Calculated properties

Crystal & Space group & Functional & Remark & Result \\
\hline
tetragonal Ni-Pd compound Ni8Pd & I4/mmm & HSE06 & - & theoretical bandgap 0.00 eV \\
Cs3TeSe & P-6 & r2SCAN+rVV10 & - & density-of-states mass of conduction electrons 3.3 mₑ; electron effective density of states (Nc) at 300 K 1.5e+20 cm^-3; energy distance from the lowest conduction band to the next 2.02 eV; effective mass of holes 1.8 mₑ; density of states effective mass of holes 3.6 mₑ; effective density of states for holes at T = 300 K 1.7e+20 cm^-3 \\
Rb3K3Bi2 & P3m1 & r2SCAN+rVV10 & - & ab-plane hole mass 4.5 mₑ; hole effective mass along c 2.3 mₑ \\
MgGa5 & Cmmm & r2SCAN & elastically unstable & elastic tensor component C44 -3.1 GPa; elastic tensor component C55 10.1 GPa; elastic tensor component C66 -6.7 GPa \\